First-principles data

Q: What does DFT (r2SCAN) give for Bi2O3 (Fdd2)?
A: The formation energy is -1.20 eV atom⁻¹.
In experiments on Bi2O3 (P21/c), the formation enthalpy is -573.9 kJ/mol.

Q: What does DFT (r2SCAN) give for TiFeGe (Pnma)?
A: The bulk modulus B0 is 142 GPa.

Task: estimate the r2SCAN+rVV10 result for Sn2NbTe6 (Pm, No. 6).
Answer: volume per atom 30.7 A^3/atom

Q: What does DFT (r2SCAN) give for L12 MnPt3?
A: The formation energy is -0.52 eV atom⁻¹.